Computed values

Within hybrid DFT (HSE06), vacant O site near the junction of HfO2 with the (001) surface of Ge (0.4 Å into the amorphous HfO2 from interface 1, the upper (001) face of Ge against HfO2) (remark: one site in one model; shallow levels aren't counted) is found to have a charge state stable for all Fermi levels in the Ge band gap of 0.00 e.